Formula  Space group  Case  Method  Remark  Result
cubic perovskite barium titanate  -  -  DFT-PBE  doubtful  orientationally averaged effective hole mass (harmonic average) 1.174 m_e
InSbTe3  -  sheet, +1% uniaxial strain along a shortest lattice vector  DFT-PBEsol  doubtful  conduction band minimum below the vacuum level 4.48 eV
CrTaO3F2  Cmcm, orthorhombic  -  PBE+U  -  enthalpy of formation -3.00 eV atom⁻¹
GeSiN2O  P21  +2.4% biaxial strain in the (001) plane, other dimensions held  HSE06@PBE  -  calculated smallest valence-to-conduction band gap at the same k-point 4.910 eV
ordered InSb0.5As0.5  Ima2, orthorhombic  -  DFT-PBEsol  -  density 5.691 g cm⁻³; mean nearest-neighbor separation 2.682 angstrom; a-axis lattice constant 8.888 angstrom; b 8.900 angstrom; unit cell dimension c 12.58 angstrom
α-quartz SiO2  P3221  +1% biaxial strain in the (0001) plane  non-SCC DFTB (tight binding)  -  energy difference ΔE with respect to the unstrained lattice 0.564 meV per atom; avg. in-plane stress (+ = tension) 0.729 GPa
FeCoNi  P2/m, monoclinic  uniaxial strain ε = -0.8% along [001]  DFT-PBE  -  calculated electronic band gap 0.00 eV
LaAuAl3  I4mm, tetragonal  -  DFT-PBE  -  cell volume per atom 21.1 Å³ per atom
ordered In0.5Al0.5  Cmmm, orthorhombic  -  rev-vdW-DF2  -  density of states within about 0.2 eV of the Fermi energy 0.459 states/eV per atom; ⟨v_F⟩ 14.55 10⁵ m/s
CsAgO  Cmcm  -  DFT-PBEsol  without LO-TO splitting  ω_max(Γ) 520 1/cm
Ba2ZrSnO6  Fm-3m, cubic  at 6 GPa  DFT (r2SCAN)  -  cell volume per atom 14.0 Å³ per atom
Cr2OTeBr2  Pmm2, orthorhombic  -  rev-vdW-DF2  -  net magnetic moment μ 1.06 μB/atom